free-standing (100) slab of polar orthorhombic (Pca21) Hf0.5Zr0.5O2 with 4 cation layers, [001] polar axis, Hf and Zr on alternating atomic planes, pristine surfaces by HSE06 on r2SCAN+rVV10 geometries (remark: not checked against measurements; it may have no barrier to the lower form; only metastable) → surface energy σ (mean of both faces) 1.4 J/m², excess energy over the monoclinic bulk crystal (space group P21/c) 626.9 meV per cation, vacuum level difference between the polar faces (positive minus negative) -0.04 eV
NiCp(NO) adsorbed on Ni/Si-terminated NiSi(111) by r2SCAN+rVV10//rev-vdW-DF2 (remark: the same calculation in rev-vdW-DF2 missed its lab check) → chemisorption or physisorption energy (negative if bound) -3.27 eV, ΔE_f (vs. Ni(s), CH4(g), NH3(g), H2O(g), H2(g)) 7.12 eV
thermal ALD of TiAl on Al-terminated γ-TiAl(110) from Ti(N(CH3)2)2Cl2, then AlI3, then H2, doses: 10 Pa for 2 s then 100 Pa for 10 s then 100 Pa for 10 s, with 5 s purges by a mean-field microkinetic model on r2SCAN+rVV10//rev-vdW-DF2 (worse than guessing on published processes) (remark: this model missed its lab check; growth from the precursor alone may be false; the model has no sink for the precursor's carbon, so any that stays limits growth; saturation is unsure, as dense layers rebuild the surface; the slab's lower magnetic state isn't used; no growth of TiAl, with solid TiC favoured; that may be false, as this functional puts deposition too far uphill; not yet steady) → net Al deposition per ALD cycle at 300 °C -0.069 atoms/nm², net Ti deposition per ALD cycle at 300 °C -0.069 atoms/nm²
clean TiN(100), reaction [C6H13S]* + Ru(tmm)(CO)3 → [C6H13S]Ru(tmm)(CO)2* + CO (Ru(tmm)(CO)3 = tricarbonyl(trimethylenemethane)ruthenium) at a full inhibitor layer of hexanethiol (bound by HexSH → C6H13S* + ½ H2; 5.6 per nm²), less one molecule per cell,, 1.78 nm² periodic slab model by optB88-vdW//r2SCAN+rVV10 (remark: not checked against measurements; a higher saddle may lie on the way; an unconfirmed saddle; other bonds change too) → transition-state energy relative to the separated reactants 2.34 eV
SOCl2 on β-Si3N4(0001) with surface coverages of 6.0 NH2/nm² and 6.0 NH/nm², adsorbed as the whole molecule, 0.67 per square nanometre by r2SCAN+rVV10 (remark: not checked against measurements) → E_slab+ads − E_slab − E_ads,free -0.82 eV
interstitial O2 molecule in amorphous In-Ga-Zn oxide (In:Ga:Zn = 2:1:3) by HISS (remark: a learned potential made the glass; not checked against measurements, and a related check on crystals missed) → standard deviation of the transition level ε(0/-2) over void-adjacent sites 0.28 eV, standard deviation of the transition level ε(0/-1) over void-adjacent sites 0.33 eV, standard deviation of the transition level ε(-1/-2) over void-adjacent sites 0.43 eV
4H-SiC, Mg–H complex (Mg_{Si}–H_{i}), 4H polytype, charge +1, spin 1, on the quasi-cubic site of Si, about Cs symmetry, nucleus: Mg with 4 C at 2.10 to 2.16 Å, part of the defect, 2.13 Å from the atom with the most spin by DD-PBE0 on HSE06 geometries (remark: the isotropic part lacks core polarization) → ²⁵Mg Fermi contact term a_iso 9.59 MHz, anisotropic ²⁵Mg hyperfine coupling constant b (A∥ = a + 2b) 1.50 MHz
CuCl surface with (110) orientation, ligand transfer Cl* + CF3COOH → CF3COO* + HCl, which hands CF3COO to a top Cu atom (originally bonded to 3 Cl), in-plane supercell area: 1.60 nm2 by r2SCAN+rVV10 (remark: the ligand ends on another atom; the whole slab distorted, so it may not be the real surface) → difference in zero-point vibrational energy between the separated products and the separated reactants -0.14 eV
Nb_Al in an amorphous-Al2O3 stack between Mo(110) electrodes carrying 6.2×10¹⁴ additional O per cm², distance 2.1 Å to the electrode's outermost atomic plane, interface 1, bonds to 5 O, 8.9×10¹³ cm⁻² by LAK (remark: one site in one model; only its sign was checked against measurements) → Δφ_bn (positive if EWF rises) 0.09 eV
substitutional fluorine impurity (F_O) in amorphous In2O3, O site, host d(O–In) = 2.15, 2.17, 2.20, 2.33 Å, E_F = E_CBM, μ = ½E(F2) and ½E(O2) by HISS (remark: a learned potential made the glass; not checked against measurements; one site in one model) → E_f (q = +1) -0.77 eV
first intermediate in the aqueous cleavage of the B-O bond of B(OH)F-OSi(OH)3 (a cluster model of borosilicate glass) by HF, 3 further explicit waters, etchant at 1 mol/L, associative path; at this point: adduct by B3LYP-D4/C-PCM → distance between the central B and the leaving O 1.432 angstrom
Cu [Fm-3m, No. 225], (111) cleavage with H occupying interstitial sites on the fracture plane, hydrogen sheet concentration 18.09/nm², equivalent to 1 in each primitive planar cell, neutral supercell, split at an interlayer distance of 2.06 Å by RPBE on rescaled r2SCAN geometries (remark: not checked against measurements) → energy per unit cross-sectional area to cleave into two relaxed surfaces 0.723 J/m²
one Ir atom adsorbed on the Co(0001) slab with an applied equibiaxial tensile strain of 1.5% by r2SCAN+rVV10 (remark: not checked against measurements) → minimum activation energy for surface diffusion by hopping 0.064 eV
m-HfO2, substitutional As impurity at the O site (As_{O}), charge 0, spin 1/2, on the O site with 3 Hf at a mean 2.08 Å, about C1 symmetry, nucleus: Hf with 6 O at 2.06 to 2.28 Å and 1 As at 2.50 Å, 2.5 Å from the atom with the most spin by HSE06 (remark: this charge is never the stable one) → atomic spin population (Voronoi partitioning) 0.069 electrons, local s-channel spin population (PAW-sphere projection) 0.002 electrons, local p-channel spin population (PAW-sphere projection) 0.005 electrons, d-orbital spin population in the atom's PAW sphere 0.044 electrons
α-quartz SiO2 [P3221], interstitial Ir, charge +1, spin 1, about C2 symmetry, nucleus: O with 2 Si at 1.66 to 1.67 Å and 1 Ir at 2.08 Å, 2.08 Å from the atom with the most spin, mean of 2 alike by HSE06 → principal component of A(¹⁷O) with the smallest absolute value 0.66 MHz, oxygen-17 hyperfine interaction tensor eigenvalue with the middle absolute value 0.71 MHz, largest-magnitude principal value of the ¹⁷O hyperfine tensor -1.62 MHz, core contribution to the ¹⁷O Fermi contact term -0.26 MHz
gas-phase dissociative electron attachment e⁻ + WMe → W + CH3⁻ by ωB97M-V//ωB97X-D3(BJ) (remark: not checked against measurements; a ground state's spin is unsure) → minimum energy thermochemically required for the reaction at 0 K 2.65 eV
hydroxylated (-111) surface of monoclinic ZrO2 with 4.5 bridging OH groups per nm², surface Zr atom (bonded to 6 O, and to N of the adsorbate; 1.2 Å below the adsorbate-free surface's top heavy atom) beside intact adsorbed SiMe3(NHSiMe3), surface coverage 0.75 nm⁻² by PBEsol ΔSCF on r2SCAN+rVV10 geometries (remark: its lab check passed, but had no case like this; a bond of the surface opens; less sure for a transition metal in a compound) → XPS chemical shift of Zr 3d5/2 from the substrate component 0.21 eV
H-terminated Si0.5Ge0.5(100)-(2×1) (one H per dimer atom), surface Si atom (bonded to H, Ge and Si, and to C of the adsorbate; 0.1 Å below the adsorbate-free surface's top heavy atom) beside reacted InMe3 (split into CH3In (on Ge) and 2 × CH3 (on Si)), surface coverage 0.82 nm⁻² by PBEsol ΔSCF on r2SCAN+rVV10 geometries (remark: its lab check passed, but had no case like this; one random arrangement of the alloy; other products may be lower) → Si 2p3/2 binding energy (referenced to the vacuum level of the adsorbate-free surface, calibrated to one measured line) 104.31 eV, XPS chemical shift of Si 2p3/2 from the substrate component 0.23 eV
one Sb atom on a perfect GaS monolayer without a substrate by r2SCAN+rVV10 (remark: this method missed its lab check) → adsorption energy at the most stable site, relative to the isolated atom (positive = bound) 0.18 eV, saddle-point energy for permeation relative to the free atom 2.60 eV, most favourable site energy per Sb atom relative to bulk Sb 2.61 eV, ΔE_TS for passing through the sheet (ref. bulk Sb) 5.39 eV
isolated neutral Y–Bi atom pair, pair energy minus the sum of the isolated-atom energies, lowest state found by scalar-relativistic MP2 (remark: not checked against measurements; lacks spin-orbit coupling, which matters here; less sure, as one determinant describes the pair poorly) → two-body interaction energy at 1.8 Å separation 13.28 eV
reaction Mo((CH3)3CN)2(N(CH3)2)2* → Mo((CH3)3CN)2(N(CH3)2)* + N(CH3)2* on Si-terminated tetragonal MoSi2(112) precovered with 15.7 Si per nm², periodic surface cell of 1.65 square nanometres by harmonic transition-state theory on RPBE//rev-vdW-DF2 (remark: the surface itself rearranges; the layer rearranges into a lower form than its reference; the search may have missed a lower arrangement of the layer; the layer is metastable; may be too fast, as any rise to the separated fragments isn't counted) → log10 of the forward rate constant in s⁻¹ at 200 °C 8.1, log10 of the forward rate constant in s⁻¹ at 300 °C 8.9, log10 of the forward rate constant in s⁻¹ at 400 °C 9.4, log10 of the probability of reaction per surface impingement from the gas at 300 °C -10.3
adatom of H on free-standing puckered monolayer GeS by r2SCAN+rVV10 + spin-orbit coupling (remark: such values missed their lab check) → (-/+) thermodynamic transition level above the valence band edge 1.13 eV, (-/+) thermodynamic transition level below the conduction band edge 0.83 eV, (+1/-1) transition level referenced to vacuum -4.21 eV
hydroxylated α-Al2O3(0001) surface with 15.3 bridging OH groups per nm², band of the symmetric C-H stretch of CH3 bonded to Si (2 modes per cell) at the reacting site after the step O-H* + SiMe2(NMe2)2 → O-SiMe2(NMe2)* + HNMe2, slab model with a cell area of 1.4 nm² by PBEsol (remark: the product may have lower forms) → average length of the bonds undergoing the stretching vibration 1.104 angstrom
amorphous In-Ga-O with In:Ga = 1:5, Ga atom (bonded to 4 O at 1.81 to 1.86 Å), undefected host, quenched structure no. 1 by r2SCAN with semicore states (remark: such values missed their lab check; a learned potential made the glass) → ⁷¹Ga quadrupolar coupling constant C_Q -20.5 MHz